DFT results

crystal  symmetry  method  remark  result
CsNaS2  Imm2  LDA  -  hole effective mass m_h* harmonically averaged over directions 1.774 m₀
titanium orthosilicate  No. 65  r2SCAN  -  hole effective mass m_h* harmonically averaged over directions 1.759 m₀
PdSrO3  No. 12  LMBJ  -  hole effective mass m_h* harmonically averaged over directions 2.951 m₀
InTl2Rb3O6  No. 12  r2SCAN  doubtful  hole effective mass m_h* harmonically averaged over directions 1.663 m₀
PbGa2MgN4  No. 25  r2SCAN  doubtful  hole effective mass m_h* harmonically averaged over directions 1.230 m₀
HfTeH2  No. 107  TASK  -  hole effective mass m_h* harmonically averaged over directions 0.370 m₀
AlLaF6  No. 225  r2SCAN  doubtful  hole effective mass m_h* harmonically averaged over directions 5.759 m₀
Bi3Sr6I2Br  No. 12  r2SCAN  -  hole effective mass m_h* harmonically averaged over directions 0.444 m₀; ω_max(Γ) of the simulation cell 133.8 cm^-1; ΔE_mix vs. R-3m Sr2BiI and R-3m Sr2BiBr 4.259 meV atom⁻¹
PdSr2H4  No. 139  TASK  -  hole effective mass m_h* harmonically averaged over directions 0.779 m₀
KGeTaO5  No. 15  r2SCAN  -  hole effective mass m_h* harmonically averaged over directions 2.467 m₀
GaLuCO  No. 166  r2SCAN  -  hole effective mass m_h* harmonically averaged over directions 0.292 m₀
SnZn3Se4  No. 121  PBEsol  -  hole effective mass m_h* harmonically averaged over directions 0.609 m₀
InLiSeS  No. 24  r2SCAN+rVV10  -  hole effective mass m_h* harmonically averaged over directions 0.540 m₀
AlGaN2  No. 160  mBJ  -  hole effective mass m_h* harmonically averaged over directions 0.703 m₀
Sn2GeSi  C2/m  MGGAC  -  hole effective mass m_h* harmonically averaged over directions 0.136 m₀
MgCs2IBr3  No. 71  r2SCAN  -  hole effective mass m_h* harmonically averaged over directions 1.092 m₀; ω_max(Γ) of the simulation cell 209.3 cm^-1; ΔE_mix vs. I4/mmm Cs2MgBr4 and I4/mmm Cs2MgI4 30.41 meV atom⁻¹
K2TlTaSe4  I-42m  TM  -  hole effective mass m_h* harmonically averaged over directions 0.847 m₀
SnHf2S3Se3  No. 156  rVV10  doubtful: the gap is so narrow that the bands may be inverted  hole effective mass m_h* harmonically averaged over directions 0.274 m₀
AlNaS2  No. 119  PBEsol  -  hole effective mass m_h* harmonically averaged over directions 0.949 m₀; elastic constant C11 126.0 GPa; elastic constant C12 1.92 GPa; elastic constant C13 17.89 GPa; elastic constant C33 89.42 GPa
K3H3BrCl2I3  No. 1  PBEsol  doubtful  hole effective mass m_h* harmonically averaged over directions 1.415 m₀
AlB4N5  No. 160  MGGAC  -  hole effective mass m_h* harmonically averaged over directions 0.950 m₀
PdCaBaO4  No. 10  LDA  doubtful  hole effective mass m_h* harmonically averaged over directions 1.421 m₀
AuPSeS  No. 1  HSE06+D3(BJ)  -  hole effective mass m_h* harmonically averaged over directions 0.611 m₀; ΔE_mix vs. Cm AuPS2 and Cm AuPSe2 4.176 meV atom⁻¹
RhCsTe2  No. 166  PBEsol  -  hole effective mass m_h* harmonically averaged over directions 0.249 m₀; shear modulus (VRH average) 24.52 GPa; VRH-averaged elastic modulus E 62.47 GPa; elastic constant C11 99.11 GPa; elastic constant C12 31.42 GPa
InCsS2  No. 119  PBEsol  doubtful  hole effective mass m_h* harmonically averaged over directions 1.254 m₀
ZrK2TeO6  No. 225  PBEsol  doubtful  hole effective mass m_h* harmonically averaged over directions 1.421 m₀
Au5CuAs2  No. 139  PBEsol  doubtful: two programs disagree under PBEsol  hole effective mass m_h* harmonically averaged over directions 0.101 m₀
Ba4MgS5  R-3m  PBEsol  -  hole effective mass m_h* harmonically averaged over directions 0.670 m₀; shear modulus (VRH average) 22.11 GPa; VRH-averaged elastic modulus E 57.80 GPa; elastic constant C11 70.17 GPa; elastic constant C12 39.66 GPa
MgRb2SiO4  No. 121  TASK  doubtful  hole effective mass m_h* harmonically averaged over directions 8.923 m₀
CuBaP  No. 109  r2SCAN  -  hole effective mass m_h* harmonically averaged over directions 0.465 m₀
K2ScSbTe3S  Pm  r2SCAN+rVV10  -  hole effective mass m_h* harmonically averaged over directions 1.039 m₀
half-Heusler NiZrGe  -  MS2  -  hole effective mass m_h* harmonically averaged over directions 0.576 m₀